When Al₁₂Y₁₇ in I-43m, No. 217 is calculated with r²SCAN, the unscreened Drude ħω_p is 1.13 eV, the first (lowest) plasmon energy is 13.31 eV, the LSPR quality factor −ε′/ε″ (λ = 633 nm) is 0.17, the solar absorptivity of the opaque material is 39 %, the visible transmittance T_vis at a film thickness of 10 nm is 22 % and the average interband ε₂ between 800 and 2500 nm is 50.
When F₂HMgRb in P4/mmm, No. 123 is calculated with r²SCAN, the main component Vzz of the EFG tensor at F is 5.49 ×10²¹ V/m² and the fluorine electric field gradient (EFG) asymmetry parameter is 0.10.
When Ni₄Pt₄V₃ in Immm, No. 71 is calculated with r²SCAN, the formation energy per atom is -0.4 eV per atom.
When Cl₈IrK₃Sn in Pmn2₁, No. 31 is calculated with r2SCAN+rVV10, the first-neighbor distance r(Ir–Cl) is 2.35 Å, the first-neighbor distance r(Sn–Cl) is 2.39 Å and the first-neighbor distance r(K–Cl) is 3.07 Å.
When O₈PuTh₃ in R-3m, No. 166 is calculated with r2SCAN+U, the computed direct gap Eg^dir is 2.18 eV and the computed band gap in the presence of spin-orbit coupling is 1.88 eV.
We ran r²SCAN on AsCdO₅Tl in C2/c, No. 15 and found that its formation energy per atom is -1.2 eV per atom.
We ran r²SCAN on IrLa₂Sn₂ in C2/m, No. 12 and found that its N(EF) is 0.70 per eV per atom.
We ran r²SCAN on AgBaF₅ in C2/c, No. 15 and found that its average Ag Bader charge is 1.51 e, its average Ba Bader charge is 1.76 e and its average F Bader charge is -0.65 e.
We ran r²SCAN on CCuO₅Sr₂ in I4/m, No. 87 and found that its first-neighbor distance r(C–O) is 1.28 Å, its first-neighbor distance r(Cu–O) is 1.95 Å and its first-neighbor distance r(Sr–O) is 2.50 Å.
We ran r2SCAN+rVV10 on GeSe₃Sn in P-31m, No. 162 and found that its rigidity modulus is 14.6 GPa, its Young modulus is 37.9 GPa, its negative ratio of transverse to axial strain is 0.30, its ρ is 5.47 g cm⁻³, its K is 28.2 GPa and its universal elastic anisotropy (AU) is 2.4.
We ran r2SCAN+rVV10 on Ag2CuTeSe4 in I-4 and found that its absorption cross section per unit volume of a small sphere in water from 400 to 700 nm is 22 μm²/μm³ and its absorption cross section per unit volume of a small sphere in water from 700 to 1350 nm is 4.4 μm²/μm³.
We ran r²SCAN on PdPt₃Sr₂Zn₄ in P-4m2, No. 115 and found that its V/N is 19 Å3/atom.
We ran r²SCAN on AuScSe₃Sr in Pnma, No. 62 and found that its average Sr Bader charge is 1.52 e, its average Au Bader charge is -0.18 e, its average Sc Bader charge is 1.81 e and its average Se Bader charge is -1.05 e.
We ran r²SCAN on GaNZr₂ in R3m, No. 160 and found that its interband contribution to ε2 at 3 eV is 14 and its interband contribution to ε2 at 5 eV is 7.7.
When Cs₂GdNdS₄ in P-3m1, No. 164 is calculated with r2SCAN+rVV10 shifted to the HSE06 gap, the ordinary index no at 589 nm (E ⊥ c) is 2.33 and the c-axis refractive index at 589 nm is 2.24.
We ran r²SCAN on FeN₈Na₄U₃ in C2/m, No. 12 and found that its average on-site plus induced spin moment μs per Fe is 4 Bohr magnetons.
We ran HSE06 on F₈Ge₄MgO₁₆V₈ in P1, No. 1 and found that its computed direct gap Eg^dir is 1.61 eV.
We ran r²SCAN on Au₄Ba₅Sr₂ in C2/m, No. 12 and found that its Ba 5d PDOS at EF (states/eV/Ba atom) is 0.89, its Sr 4d PDOS at EF (states/eV/Sr atom) is 0.62 and its Au 5d PDOS at EF (states/eV/Au atom) is 0.033.
When AsErTe in Pnma, No. 62 is calculated with r2SCAN shifted to the HSE06 gap, the refractive index in the long-wavelength limit is 4.16, the ε∞ is 17.3, the refractive index at a wavelength of 589 nm is 4.51, the long-wavelength birefringence is 0.611, the Δn at 589 nm is 1.127 and the lowest photon energy with direct absorption coefficient α_dir ≥ 1 μm⁻¹ is 0.63 eV.
We ran r2SCAN+rVV10 on Na6PbBr8 in Fm-3m and found that its CBM effective mass is 0.66 mₑ.
When Cl₈EuTl₂ in P2/c, No. 13 is calculated with r2SCAN+rVV10, the Eu-site μ_spin magnitude (incl. SOC) is 6.59 Bohr magnetons.
When Cu₂GdO₄Tb in P-3m1, No. 164 is calculated with r2SCAN shifted to the HSE06 gap (remark: 4f levels left out), the lowest photon energy with direct absorption coefficient α_dir ≥ 1 μm⁻¹ is 4.02 eV, the computed offset of the absorption onset above the band gap is 0.10 eV, the lowest photon energy with direct absorption coefficient α_dir ≥ 10 μm⁻¹ is 4.07 eV, the 589 nm absorption coefficient due to k-conserving transitions is 0.00 per μm and the η_max of an ideal 0.5 μm thick solar cell (direct transitions only) is 0.0 %.
When Ni₃Sb₄U₃ in I-43d, No. 220 is calculated with r²SCAN, the electron DOS effective mass is 2.5 mₑ, the effective density of states at the conduction band edge at 300 K is 1e+20 cm⁻³, the energy offset of the next same-spin conduction band is 0.06 eV, the ΔE from CBM to opposite-spin CBM is 0.57 eV, the mh* is 5.3 mₑ and the mdh* is 5.7 mₑ.
When Br₂Ge₃La₃ in C2/m, No. 12 is calculated with r2SCAN+rVV10, the 5d orbital population per La atom (occupied states) is 2.0, the occupied La 5d band center relative to the Fermi level is -3.00 eV, the 4f orbital population per La atom (occupied states) is 0.2, the occupied La 4f band center relative to the Fermi level is -2.36 eV, the 4s orbital population per Ge atom (occupied states) is 1.3 and the occupied Ge 4s band center relative to the Fermi level is -8.58 eV.